Computed values

With r²SCAN with semicore states, we obtain for a Zn atom (bonded to 4 O at 1.91 to 2.18 Å) in amorphous Ga-Zn oxide (Ga:Zn = 1:5) (defect-free, quenched sample 4) (remark: such values missed their lab check; a learned potential made the glass; the sign means little, as η is near 1) a C_Q (e²qQ/h) of ⁶⁷Zn of 25.7 MHz.
Calculations on a Zn atom (bonded to 4 O; 2.72 Å from the defect) at an O vacancy holding two H (charge +2; as one H on metal and a hydroxyl; the missing O was bonded to 2 Ga and 1 Zn; nearest metals Ga at 1.9 Å, Ga at 1.9 Å, Ga at 2.9 Å, Zn at 3.0 Å and Zn at 3.3 Å) in a-GaZnO (Ga:Zn = 1:2) with HSE06 on r²SCAN geometries (remark: such values missed their lab check; a learned potential made the glass) yield a C_Q (e²qQ/h) of ⁶⁷Zn of 17.2 MHz.
With r2SCAN, we obtain for a Zn atom (bonded to 5 O; 2.92 Å from the defect) at interstitial H (charge +1; as a hydroxyl; nearest metals Zn at 2.4 Å, In at 2.6 Å, In at 2.7 Å, Zn at 2.9 Å and Zn at 3.0 Å) in amorphous In-Ga-Zn-O (In:Ga:Zn = 1:1:2) (remark: such values missed their lab check; a learned potential made the glass; the sign means little, as η is near 1) a C_Q (e²qQ/h) of ⁶⁷Zn of -17.4 MHz and a quadrupole asymmetry parameter η of 0.90.
Calculations on a Zn atom (bonded to 4 O at 1.91 to 2.11 Å) in amorphous Ga-Zn oxide (Ga:Zn = 1:1) (defect-free, quenched sample 6) with r²SCAN with semicore states (remark: such values missed their lab check; a learned potential made the glass) yield a C_Q (e²qQ/h) of ⁶⁷Zn of -15.5 MHz.
With LAK on r²SCAN geometries, we obtain for a Zn atom (with a share of the trapped electrons; neighbours O at 1.91, 1.96 and 2.48 Å; nearest metal Ga at 2.51 Å; 1.54 Å from the defect) at an O vacancy holding one H (charge -1; as H on metal; the missing O was bonded to 1 In, 1 Ga and 2 Zn; nearest metals Zn at 1.5 Å, Ga at 1.7 Å, Zn at 2.0 Å, In at 2.6 Å and Ga at 3.5 Å) in amorphous In-Ga-Zn-O (In:Ga:Zn = 1:3:6) (remark: such values missed their lab check; a learned potential made the glass; metals trap two of the electrons, and in HSE06 such forms are almost never as stable as charge +1) a C_Q (e²qQ/h) of ⁶⁷Zn of 39.4 MHz and a quadrupole asymmetry parameter η of 0.44.
With HSE06 on r²SCAN geometries, we obtain for a Zn atom (bonded to 3 O; to 4 O without the defect; 1.82 Å from the defect) at an O vacancy with one H 2.4 Å away (charge -1; as H on metal; the missing O was bonded to 1 In and 3 Zn; the metals nearest to the vacant site are In at 1.7 Å, Zn at 1.8 Å, Zn at 2.0 Å, Zn at 2.3 Å and In at 3.3 Å) in a-InZnO (In:Zn = 1:3) (remark: such values missed their lab check; a learned potential made the glass; it may ionize in a larger cell; metals trap two of the electrons, and in HSE06 such forms are almost never as stable as charge +1) a C_Q (e²qQ/h) of ⁶⁷Zn of 14.7 MHz.
With HSE06 on r²SCAN geometries, we obtain for a Zn atom (bonded to 4 O; 2.77 Å from the defect) at an O vacancy (charge 0; the missing O was bonded to 2 Ga and 2 Zn; nearest metals Ga at 1.6 Å, Ga at 1.8 Å, Zn at 2.5 Å, Zn at 2.6 Å and Zn at 2.8 Å) in amorphous Ga-Zn oxide (Ga:Zn = 2:1) (remark: such values missed their lab check; a learned potential made the glass) a C_Q (e²qQ/h) of ⁶⁷Zn of 23.5 MHz.
With r2SCAN, we obtain for a Zn atom (bonded to 5 O; to 4 O without the defect; 3.17 Å from the defect) at an O vacancy holding one H (charge -1; as H on metal; the missing O was bonded to 2 Ga and 1 Zn; nearest metals Ga at 1.4 Å, Zn at 1.9 Å, Ga at 2.3 Å, Ga at 3.0 Å and Zn at 3.4 Å) in amorphous InGaZnO$_4$ (a-InGaZnO$_4$) (remark: such values missed their lab check; a learned potential made the glass; it may ionize in a larger cell; metals trap two of the electrons, and in HSE06 such forms are almost never as stable as charge +1) a C_Q (e²qQ/h) of ⁶⁷Zn of 20.4 MHz and a quadrupole asymmetry parameter η of 0.54.